Within ωB97M-V//r2SCAN+rVV10, the reaction Zr* + 4 F* + SiCl4(g) → Zr vacancy + ZrF3Cl(g) + SiFCl3(g) at a top Zr atom (originally bonded to already come out onto the surface, 6.4 Å from its site, and has 6 F) on fluorinated (-111)-oriented slab of monoclinic ZrO2 with 18.0 × 10¹⁴ fluorine atoms per cm² (on a reconstructed surface, cell area 1.33 nm²) (remark: r2SCAN+rVV10 missed its lab check on which materials etch; the surface has many rebuilt forms, and lower ones may exist; the surface is metastable, as it has a lower form) is found to have an energy of the overall reaction per atom removed of 2.23 eV.
Within rev-vdW-DF2//r2SCAN+rVV10, the reaction Al* + 3 F* + 3 HCOOH(g) → Al vacancy + Al(HCOO)3(g) + 3 HF(g) at a top Al atom (originally bonded to 5 F) on surface site with coordination number 5 on α-AlF3(01-12) (1.92 nm² surface cell) (remark: r2SCAN+rVV10 missed its lab check on which materials etch) is found to have an energy of the overall reaction per atom removed of 4.77 eV.
Within rev-vdW-DF2//r2SCAN+rVV10, the etch reaction MgCl2(s) + NH3(g) → MgCl(NH2)(g) + HCl(g) of MgCl2 bulk (R-3m) (remark: only r2SCAN+rVV10 has a lab check's verdict) is found to have an energy of the overall reaction per atom removed of 3.83 eV.
The etch reaction ZnO(s) + 2 CH3SH(g) → Zn(SCH3)2(g) + H2O(g) of ZnO bulk (P63mc) was studied in r2SCAN+rVV10, where its energy of the overall reaction per atom removed equals 1.04 eV.
Within HSE06-D3(BJ)//r2SCAN+rVV10, the etch reaction ZrO2(s) + 4 Hhfac(g) → Zr(hfac)4(g) + 2 H2O(g) of ZrO2 bulk (P21/c) (remark: only r2SCAN+rVV10 has a lab check's verdict) is found to have an energy of the overall reaction per atom removed of -0.24 eV.
Within rev-vdW-DF2//r2SCAN+rVV10, the etch reaction CuCl2(s) + Hacac(g) → CuCl(acac)(g) + HCl(g) of CuCl2 bulk (C2/m) (remark: only r2SCAN+rVV10 has a lab check's verdict) is found to have an energy of the overall reaction per atom removed of 1.31 eV.
The etch reaction 1/2 In2O3(s) + 3 HCl(g) + en(g) → InCl3(en)(g) + 1.5 H2O(g) (en = ethylenediamine) of In2O3 bulk (Ia-3) was studied in RPBE//r2SCAN+rVV10 (remark: only r2SCAN+rVV10 has a lab check's verdict; the last uptake includes an O atom's return to its site), where its energy of the overall reaction per atom removed equals -2.41 eV.
Within r2SCAN+rVV10, the reaction Ga* + 3 F* + CH3COOH(g) → Ga vacancy + GaF2(CH3COO)(g) + HF(g) at a top Ga atom (originally bonded to 3 F and 2 O) on fluorinated β-Ga2O3(010), with 11.6 F per nm² (1.37 nm² cell) (remark: this method missed its lab check on which materials etch; the surface is metastable, as it has a lower form) is found to have an energy of the overall reaction per atom removed of 4.39 eV.
The reaction Mg* + 2 F* + SiBr4(g) → Mg vacancy + MgFBr(g) + SiFBr3(g) at a top Mg atom (originally bonded to 5 F) on MgF2(110) (1.58 nm² cell) was studied in RPBE//r2SCAN+rVV10 (remark: r2SCAN+rVV10 missed its lab check on which materials etch), where its energy of the overall reaction per atom removed equals 3.65 eV.
Within r2SCAN+rVV10, the reaction Zr* + 4 F* + 4 Hacac(g) → Zr vacancy + Zr(acac)4(g) + 4 HF(g) at a top Zr atom (originally bonded to 6 F) on (100) surface of β-ZrF4 (1.54 nm² surface cell) (remark: this method missed its lab check on which materials etch) is found to have an energy of the overall reaction per atom removed of 3.52 eV.
Within ωB97M-V//r2SCAN+rVV10, the etch reaction LaF3(s) + 2 N2H4(g) → LaF3(N2H4)2(g) of LaF3 bulk (P-3c1) (remark: only r2SCAN+rVV10 has a lab check's verdict) is found to have an energy of the overall reaction per atom removed of 2.62 eV.
The reaction In* + 3 F* + 3 HI(g) → In vacancy + InI3(g) + 3 HF(g) at a top In atom (originally bonded to 6 F) on InF3(01-12) (1.17 nm² surface cell) was studied in RPBE//r2SCAN+rVV10 (remark: r2SCAN+rVV10 missed its lab check on which materials etch), where its energy of the overall reaction per atom removed equals 0.66 eV.
The etch reaction GaF3(s) + 2 PMe3(g) → GaF3(PMe3)2(g) of GaF3 bulk (R-3c) was studied in HSE06-D3(BJ)//r2SCAN+rVV10 (remark: only r2SCAN+rVV10 has a lab check's verdict), where its energy of the overall reaction per atom removed equals 0.03 eV.
The reaction Hf* + 4 F* + HNMe2(g) → Hf vacancy + HfF3(NMe2)(g) + HF(g) at a top Hf atom (originally bonded to 6 F) on HfF4(100) (1.52 nm² surface cell) was studied in RPBE//r2SCAN+rVV10 (remark: r2SCAN+rVV10 missed its lab check on which materials etch), where its energy of the overall reaction per atom removed equals 1.98 eV.
Within HSE06-D3(BJ)//r2SCAN+rVV10, the reaction Mn* + 2 Cl* + TMEDA(g) → Mn vacancy + MnCl2(TMEDA)(g) (TMEDA = tetramethylethylenediamine) at a top Mn atom (originally bonded to 5 Cl) on MnCl2(10-14) (1.58 nm² surface cell) (remark: not checked against measurements) is found to have an energy of the overall reaction per atom removed of 0.99 eV.
Within rev-vdW-DF2//r2SCAN+rVV10, the etch reaction 1/2 Al2O3(s) + 3 Hacac(g) → Al(acac)3(g) + 1.5 H2O(g) of Al2O3 bulk (R-3c) (remark: only r2SCAN+rVV10 has a lab check's verdict) is found to have an energy of the overall reaction per atom removed of -0.24 eV.